First-principles data

wurtzite CdS (P63mc), Bi on S's site | r2SCAN+rVV10 | distance from the Bi atom to its nearest neighbour, S (charge +3): 2.78 Å | displacement of the Bi atom from the lattice site (charge +3): 2.22 Å | distance from the Bi atom to its nearest neighbour, Cd (charge +1): 2.84 Å | displacement of the Bi atom from the lattice site (charge +1): 0.06 Å